indium gallium aluminum phosphide In3GaAl3P7 (space group Cm, No. 8), neutral indium-on-aluminum antisite (In_Al) (site 2 of 3), 42 atoms/cell by DFT (PBEsol) (remark: doubtful: it relaxed to a cell whose proportions differ from the given one's by over 8%) → calculated width of the largest electronic gap close to E_F 0.995 eV, calculated gap between the highest occupied and lowest unoccupied levels 0.995 eV
francium copper sulfide FrCu3S2 (space group P-3m1, No. 164), neutral sulfur-on-copper antisite (S_Cu), 36 atoms/cell by DSH → calculated width of the largest electronic gap close to E_F 2.605 eV, calculated gap between the highest occupied and lowest unoccupied levels 0.040 eV, largest local spin magnetic moment μ_spin 0.270 Bohr magnetons
(100)-oriented Ga3NPSb surface (space group Imm2, No. 44), t_film = 7.3 Å by DFT (LDA) → electronic DOS in a window of about ±0.2 eV centered on the Fermi energy 0.132 states/eV per atom
SrPd3Si (space group C2/m) by DFT (r2SCAN) → length of lattice vector a 8.469 Å, b 8.481 Å, lattice parameter c 5.269 Å
CuMoO4-III (space group P-1, No. 2) by BEEF-vdW (remark: not the ground state) → largest local spin magnetic moment μ_spin 0.595 Bohr magnetons
rock-salt PbSe (space group Fm-3m), Br substituting for Se, 1 in 16 by DFT (LDA) (remark: doubtful: it includes the strain energy of another functional's geometry) → ΔE_sub -0.51 eV
hafnium cobalt phosphide HfCo2P2 (space group P-3m1, No. 164), (10-11) surface plane, t_film = 13.9 Å by DFT (PBEsol) → work function Φ 4.45 eV
cadmium tin bromide Cd2SnBr6 (space group C2/m, No. 12), neutral bromine vacancy defect (Vac_Br) (next to 1 Cd and 2 Sn), relative to the pure elements, supercell of 36 atoms by r2SCAN+D3(BJ) → E_f 2.90 eV